* V_O in a-In-Hf-O (In:Hf = 5:1), mean over 5 sites with 3 In + 1 Hf around the O site, Fermi level at the conduction band minimum, against ½O2: HSE06 (remark: a learned potential made the glass; not checked against measurements; some of its traps are shallow in r2SCAN, and may ionise in a larger cell) formation energy (charge 0) 3.84 eV
* c-indium oxide, defect pair of a molybdenum atom occupying an indium lattice site and a gallium atom occupying an indium lattice site, in its lowest form at each charge: DD-r²SCAN (remark: not checked against measurements) relaxation volume (charge +1, Fermi level at the valence band top) -11.7 Å³, relaxation volume (charge +1, Fermi level at the conduction band bottom) -6.0 Å³
* second intermediate in the aqueous oxidation of the Si-C bond of Si(OH)F2-CH2SiH3 (a cluster model of SiC or SiCO) by peracetic acid, 3 further explicit waters, etchant at 1 mol/L, multistep oxidation; at this point: adduct: ωB97M-V/SMD//B3LYP-D4 Si-C Wiberg bond order (bond to the leaving group) 0.72, intrinsic atomic orbital charge on the central Si 1.80 e, intrinsic atomic orbital charge on the leaving C -1.11 e
* a-InGaZnO (In:Ga:Zn = 1:3:6), O atom (neighbours Ga at 1.83 Å (which has 4 O), Ga at 1.89 Å (4 O), In at 2.25 Å (6 O)), defect-free, quenched sample 5, 1 eV broadening, energy scale calibrated to ZnO's measured peak: r²SCAN with half a core hole (remark: not checked against measurements; a learned potential made the glass) peak cross-section of the O K-edge absorption (1st of 3 peaks) 1.05 Mb, peak cross-section of the O K-edge absorption (2nd of 3 peaks) 1.07 Mb, peak cross-section of the O K-edge absorption (3rd of 3 peaks) 0.42 Mb
* anatase TiO2(001) hydroxylated to 4.7 terminal OH groups/nm², C atom (bonded to H, N and C; one of 2 alike) of intact adsorbed pyridine, coverage 0.78 per nm²: HSE06 ΔSCF on r²SCAN+rVV10 geometries (remark: the real surface's full reconstruction is left out) core-level C 1s binding energy (from the vacuum level of the adsorbate-free surface, calibrated to one measured line) 291.34 eV
* amorphous In-Ga oxide (In:Ga = 1:2), O atom (bonded to 2 In and 1 Ga at 1.89 to 2.13 Å), defect-free, quenched sample 7: r²SCAN (remark: such values missed their lab check; a learned potential made the glass) quadrupole coupling C_Q of ¹⁷O 5.54 MHz, field-gradient asymmetry η 0.21
* bare Ir(111), surface Ir atom (bonded to 9 Ir, and to O of the adsorbate; 0.1 Å above the adsorbate-free surface's top heavy atom; one of 3 alike) beside the adsorbed product of the step OH* → O* + H* (earlier: OH is adsorbed alone), coverage 0.98 per nm²: PBEsol ΔSCF on r²SCAN+rVV10 geometries (remark: the product may have lower forms) core-level Ir 4f7/2 binding energy (from the Fermi level, calibrated to one measured line) 60.60 eV, core-level Ir 4f7/2 binding-energy shift (relative to the substrate's own line) -0.21 eV
* CH3C(C)NH* dissociation into CH3CNH* and C* on Pt(111): RPBE//rev-vdW-DF2 activation barrier from the adsorbed reactant 1.13 eV
* ZrO2:Ce (12.5 cat%) in the monoclinic P21/c phase, clamped to the polar phase's (001) plane at 0% biaxial strain, in its own lowest orientation, one quasi-random Zr28Ce4O64 cell: PBEsol (remark: not checked against measurements) energy relative to the polar Pca21 film -20.7 meV per formula unit
* HfO2 (Pca21), Y on Hf's site, charge 0, spin 1/2, about C1 symmetry, nucleus: Hf with 7 O at 2.05 to 2.20 Å, 3.18 Å from the atom with the most spin: DD-PBE0 on HSE06 geometries (remark: a lower, rearranged state exists; the defect's images may have set the spin's place; the electron may be partly the host's own; the isotropic part lacks core polarization) isotropic ¹⁷⁷Hf hyperfine coupling a -7.00 MHz, axial ¹⁷⁷Hf hyperfine coupling b (A∥ = a + 2b) -0.25 MHz
* hydroxylated α-cristobalite SiO2(101) (single silanols, 4.9 OH/nm²), band of the antisymmetric deformation of CH3 bonded to N (8 modes per cell) at the reacting site after the step O-Mo(NMe2)3* → O-MoH(NMe2)2* + MeN=CH2 (earlier: Mo(NMe2)4 binds at O-H and loses NMe2 as HNMe2), 1.6 nm² cell: r²SCAN+rVV10 (remark: not checked against measurements; the product may have lower forms) infrared intensity (per cell, field normal to the surface) 25 km/mol
* dissociation of adsorbed Ni(CH2CHCH2)2 into adsorbed Ni(CH2CHCH2) and CH2CHCH2 on Si-terminated NiSi2(111) with 7.8 preadsorbed H atoms per nm², 1.15 nm² cell: optB88-vdW//rev-vdW-DF2 (remark: the same calculation in rev-vdW-DF2 missed its lab check on clean surfaces' barriers) energy of the transition state relative to the gas-phase reactant -1.16 eV, energy of the transition state less that on the clean surface, both relative to the gas 1.67 eV
* transition state of the gas-phase reaction Mo(N(CH3)2)4 + Si(NH2)4 → Mo(N(CH3)2)3(NH2) + Si(NH2)3(N(CH3)2), singlet path, step 1 of 2; second reactant: a molecular model of an amino group; surface modeled: silicon nitride: ωB97X-D3(BJ) Mo-N distance (bond that the reaction breaks) 2.05 Å, Mo-N Mayer bond order (bond that the reaction breaks) 0.65, Si-N distance (bond that the reaction breaks) 1.78 Å, Si-N Mayer bond order (bond that the reaction breaks) 0.99, Mo-N distance (bond that the reaction forms) 2.37 Å, Mo-N Mayer bond order (bond that the reaction forms) 0.34
* gaseous ZnH(SiMe3), name: hydrido(trimethylsilyl)zinc: binary-encounter-Bethe (BEB) theory on Hartree-Fock orbitals with an ωB97M-V threshold (remark: this method missed its lab check) peak total electron-impact ionization cross section 15.7 Å²
* 4H-silicon carbide, defect pair of a carbon vacancy and a phosphorus atom occupying a carbon lattice site, on the hexagonal site of C and the quasi-cubic site of C, net spin 1 μB at charge +2 and 0 μB at charge +1, in a metastable form at charge +2: DD-r²SCAN + one-dimensional multiphonon theory with HSE06 coupling (remark: such values missed their lab check badly, and real capture can be far faster) direct multiphonon capture cross-section at 300 K (hole capture at charge +1) 3.4e-18 cm²
* Y-doped InGaZnO4 (R3m, 6.25% of Zn sites, 7.7×10²⁰ cm⁻³), crystal with Ga and Zn in separate layers, periodic array of neutral dopants, at the undoped r2SCAN lattice, no spin-orbit coupling: LAK on r²SCAN geometries (remark: not checked against measurements) Fermi level above the conduction band edge (undoped host with as many electrons in jellium) 0.973 eV
* bare W(110) surface, gain peak (mostly the C-O stretch of O bonded to C and W; the lower in wavenumber of 2 such) in the infrared difference spectrum (after less before, reacting groups only, field normal to the surface, 20 cm-1 line width) of the step Ru(dmbd)(CO)3 → Ru(dmbd)(CO)2* + CO* (dmbd = 2,3-dimethylbutadiene), 1.1 nm² cell: r²SCAN+rVV10 (remark: not checked against measurements; the product may have lower forms) infrared intensity gained (per cell, as that of one line of the same height) 7.1 km/mol
* amorphous indium gallium oxide with an atomic In:Ga ratio of 3:1, In atom (neighbours O at 2.09, 2.18, 2.21, 2.34 and 2.43 Å; H at 1.74 Å; nearest metal Ga at 3.11 Å; 1.74 Å from the defect) at interstitial H (charge -1; as H on metal; nearest metals In at 1.7 Å, In at 2.1 Å, In at 2.9 Å, Ga at 3.0 Å and In at 3.6 Å): r²SCAN (remark: such values missed their lab check, which had only other elements; a learned potential made the glass; usually not the lowest form at this charge; includes a lasting rearrangement of the glass) quadrupole coupling C_Q of ¹¹⁵In -239 MHz, field-gradient asymmetry η 0.35
* O vacancy with added 2 F near the interface of SiO2 on the polar faces of 4H-SiC, 0.7 Å into the amorphous SiO2 from interface 2, the C face, (000-1), of 4H-SiC against SiO2: r²SCAN (remark: one site in one model; not checked against measurements) binding energy (positive if bound) relative to 2 free F atoms (charge 0 before and after) 8.90 eV, binding energy (positive if bound) relative to 2 free F atoms (Fermi level at the VBM of 4H-SiC) 8.90 eV, binding energy (positive if bound) relative to 2 free F atoms (Fermi level at mid-gap of 4H-SiC) 8.90 eV
* amorphous In-Ga-Zn oxide (In:Ga:Zn = 3:2:1), hydroxyl's O at interstitial H (charge +1): r²SCAN ΔSCF (remark: a learned potential made the glass; without the cell's charged background, about 0.2 eV higher per unit of positive charge; some sites include a lasting rearrangement of the glass) core-level O 1s binding-energy shift (relative to its element's mean in the defect-free film, mean over the 4 sites where it's bonded to 2 In and 1 Zn) 1.30 eV, core-level O 1s binding-energy shift (relative to its element's mean in the defect-free film, mean over the 5 sites where it's bonded to 1 In and 1 Ga) 1.55 eV
* MgZn3Se4 (P-43m), interstitial copper atom, an ordered alloy: r²SCAN Bader charge of the Cu atom (defect charge +1) 0.35 e
* homogeneous gas reaction in which Mo(CH3)F5 and Al(CH3)3 swap ligands to yield Mo(CH3)2F4 and Al(CH3)2F: r²SCAN-D4//ωB97X-D3(BJ) (ωB97X-V for some structures) (remark: not checked against measurements) activation enthalpy at 298 K (from separated reactants, singlet path) -51.9 kJ/mol
* surface reaction SiHCl3_ad → SiHCl2_ad + Cl_ad on Si-terminated TaSi2(10-12) in the presence of 15.7 coadsorbed F per nm², 1.53 nm² cell: rev-vdW-DF2 (remark: this method missed its lab check on clean surfaces' barriers; the layer has a lower arrangement that the search missed; the surface itself rearranges; counts from the reactant's rearranged layer; the top may be too high, as its layer is in a higher form than the reactant's; the search may have missed a lower arrangement of the layer; may include a further rebuilding of the surface; further bonds break past the saddle) energy of the transition state relative to the gas-phase reactant 2.34 eV
* rhombohedral lanthanum aluminate, defect pair of an interstitial hydrogen atom and a magnesium atom occupying an aluminum lattice site, charge 0, C1 symmetry, atom: the defect's Mg, with 1 H and 6 O as neighbours: r²SCAN (remark: may depend on the cell's size and k-points) single-atom (Einstein) wavenumber (stiffest axis, with all other atoms held) 483 cm-1, single-atom (Einstein) wavenumber (middle axis, with all other atoms held) 434 cm-1, single-atom (Einstein) wavenumber (softest axis, with all other atoms held) 418 cm-1